Calculated properties

* orthorhombic Rb₃SbSe₄ in Pnma, (021) face: r²SCAN+rVV10 surface energy 0.30 J/m2
* CdGa4Sb4Se in R3m, (11-23) surface: r²SCAN+rVV10 surface energy 0.76 J/m2
* orthorhombic RbHg₂In₄ in Cmmm, (010) face: r²SCAN+rVV10 surface energy 0.52 J/m2
* iridium (Ir), (331) face: r2SCAN meta-GGA surface energy 2.99 J/m2
* bridgmanite (magnesium metasilicate), (120) face: r2SCAN meta-GGA surface energy 1.14 J/m2
* monoclinic Zn₂Sn₂As₃N in C2, (001) face, differently terminated: r2SCAN meta-GGA surface energy 0.69 J/m2
* Y3Ge4 in Cmcm, (021) surface: r2SCAN meta-GGA surface energy 1.02 J/m2
* orthorhombic ZrFeSi in Pnma, (100) face: r2SCAN meta-GGA surface energy 2.60 J/m2